compound & symmetry & functional & result \\
\hline
Ti-Cu-Zn compound TiCu2Zn & Fm-3m, No. 225 & DFT-r2SCAN & Ti 3d orbital occupancy per atom 3.2; DOS-weighted average of E − E_F over occupied Ti 3d states -1.88 eV; Cu 3d orbital occupancy per atom 9.7; DOS-weighted average of E − E_F over occupied Cu 3d states -3.46 eV; Zn 3d orbital occupancy per atom 10; DOS-weighted average of E − E_F over occupied Zn 3d states -7.30 eV \\
Sc2Bi & I4/mmm & DFT-r2SCAN & lightness (L*) 67; colour parameter a* 1; CIE b* -6; CIE 1976 a,b chroma 6 \\
Sm2Ta2O7Cl2 & C2/m, No. 12 & DFT-r2SCAN & electron DOS mass m_de 4.1 m₀; effective density of states in the conduction band at 300 K 2.1e+20 cm⁻³; energy separation to the next conduction band 0.19 eV; m_h 2.7 m₀; valence-band density-of-states effective mass 7.1 m₀; N_v at 300 K 4.7e+20 cm⁻³ \\
Sc-Ag-In compound Sc6AgIn5 & Cmmm, No. 65 & DFT-r2SCAN & formation energy per atom -0.5 eV/atom \\